Calculated properties

adsorbed Hf(HI)NI on Hf/N-terminated HfN(100) / rev-vdW-DF2 (remark: the program warned about an electronic state) / Hf-N bond length within the adsorbate: 1.87 Å